Simulation summary

1. orthorhombic Mo1 N2 Zr1 in Amm2: r2SCAN (remark: doubtful) electron-phonon coupling parameter 0.208, electronic MFP λe (T = 300 K) 8.152 nm
2. orthorhombic Al1 Cu1 in Cmcm: PBEsol density of states within about 0.2 eV of the Fermi energy 0.278 states/eV per atom, mean Fermi speed 9.879 10⁵ m/s, unscreened plasma energy averaged over polarisation directions 8.399 eV, ⟨ρλ⟩ (orientational average) 8.285 10⁻¹⁶ Ω m²
3. NbAl5 in Amm2: HSE03 lowest optical phonon frequency at Γ (imaginary shown as negative) 103.8 1/cm
4. orthorhombic As3 Ca1 P1 Pd2 in Imm2: PET-MAD-S 1.6 (machine-learned potential) θD from elastic constants 204.5 K
5. Mg3Y2Sc in P4/mmm: r2SCAN V/N 26.3 Å³/atom
6. rhombohedral Ag2 In1 Sb2 Sn1 in R3m, uniaxial strain ∥ [0001]: -0.75%: PET-OMat-S (machine-learned potential) lowest optical phonon frequency at Γ (imaginary shown as negative) 26.85 1/cm
7. Cd3Hg2SSe4 in R3m: HISS calculated direct band gap 0.930 eV, direction-averaged hole mass mh (harmonic mean) 0.221 m0
8. tetragonal Ag1 Al4 La1 Mg1 in P4/mmm: PBEsol density of states within about 0.2 eV of the Fermi energy 0.383 states/eV per atom, polycrystalline shear modulus in the Voigt-Reuss-Hill approximation 43.97 GPa, isotropic Young's modulus in the Voigt–Reuss–Hill (VRH) scheme 108.4 GPa, elastic stiffness c11 130.1 GPa, elastic stiffness c12 20.40 GPa, elastic stiffness c13 40.73 GPa
9. rhombohedral Al3 O6 Y1 in R3, +2.25% strain along [0001], no Poisson relaxation: HSE06 calculated band gap 6.90 eV
10. tetragonal Cd1 Cu2 S4 Ti1 in I-42m: PBEsol+SOC calculated direct band gap 0.793 eV
11. tetragonal Ag1 Li1 Mo1 O4 in I-4: PBEsol elastic stiffness c33 60.71 GPa, elastic stiffness c44 13.53 GPa, Poisson's ratio (Hill) 0.380, longitudinal sound velocity vl (polycrystalline) 3.512 km s⁻¹, aggregate shear-wave velocity VS 1.544 km s⁻¹, θD from elastic constants 208.5 K
12. Si7C in Amm2, -2% biaxial strain in the (010) plane: MACE-MPA-0 (machine-learned potential) E_strained − E_unstrained 6.663 meV atom⁻¹, average in-plane normal stress (+ tensile, − compressive) -3.008 GPa
13. tetragonal In2 Mg6 O1 in P4/mmm: HSE06 bulk modulus B 52 GPa
14. cubic As1 Pt1 Rh1 in F-43m: PBEsol density of states within about 0.2 eV of the Fermi energy 0.768 states/eV per atom, mean Fermi speed 3.114 10⁵ m/s, elastic stiffness c11 203.8 GPa, elastic stiffness c12 208.3 GPa, elastic stiffness c44 54.30 GPa, unscreened plasma energy averaged over polarisation directions 4.229 eV
15. cubic In2 Li1 Pt1 in Fm-3m: GAM lowest optical phonon frequency at Γ (imaginary shown as negative) 108.8 1/cm
16. rhombohedral Co3 Ga1 Sc2 in R-3m: PET-OMat-S (machine-learned potential) bulk modulus B 128 GPa